DFT results

Task: estimate the r2SCAN+U result for tetragonal ZnNi2O4 (I41/amd).
Answer: field gradient Vzz (Zn) -1.07 ×10²¹ V/m², field gradient's asymmetry (Zn) 0.00, quadrupole coupling size (Zn) 3.15 MHz, highest NQR line (Zn) 0.946 MHz, field gradient Vzz (Ni) -4.76 ×10²¹ V/m² and field gradient's asymmetry (Ni) 0.28

Task: estimate the r²SCAN result for orthorhombic InGaN2 (Pmc21).
Answer: mean Bader charge (In) 1.56 e, mean Bader charge (Ga) 1.64 e and mean Bader charge (N) -1.60 e

Q: What does r²SCAN give for cubic Ti2CrIr (Fm-3m)?
A: The log moment slope with log volume is 3.53 and the hydrostatic bulk modulus is 187 GPa.

Task: estimate the r2SCAN+U shifted to the HSE06 gap result for MgVP2O7 (P-1).
Answer: onset of direct absorption at 1 per μm 4.65 eV, calculated onset above band gap 0.38 eV, onset of direct absorption at 10 per μm 7.95 eV, direct absorption at 589 nm 0.00 per μm and efficiency of an ideal solar cell 0.5 μm thick by direct absorption 0.0 %

Task: estimate the r2SCAN+U result for monoclinic MgFeO(PO4) (Cc).
Answer: formation energy -2.4 eV/atom

Q: What does r²SCAN give for tetragonal Li2LaPuO2Se2 (P4mm)?
A: The mean Bader charge (Li) is 0.87 e, the mean Bader charge (La) is 2.05 e, the mean Bader charge (Pu) is 2.02 e, the mean Bader charge (O) is -1.34 e and the mean Bader charge (Se) is -1.57 e.

Task: estimate the r2SCAN+rVV10 result for monoclinic Ba2LaPaS6 (P21/c).
Answer: nearest neighbours (Pa–S) 2.63 Å, nearest neighbours (La–S) 2.83 Å and nearest neighbours (Ba–S) 3.14 Å

Q: What does r²SCAN give for cubic TaNbFe2 (Fm-3m)?
A: The absorption of a small sphere in water (400 to 700 nm) is 11 μm²/μm³ and the absorption of a small sphere in water (700 to 1350 nm) is 4.4 μm²/μm³.